First-principles data

Nb/Ti(0001) (single adatom) | DFT (PBEsol) (remark: the program warned about an electronic state; functionals disagree on its spin) | distance to the nearest Ti atom (at its lowest site) 2.27 Å | height above the clean surface's outermost atom (at its lowest site) 1.71 Å | magnitude of its Hirshfeld spin moment (at its lowest site) 0.68 μB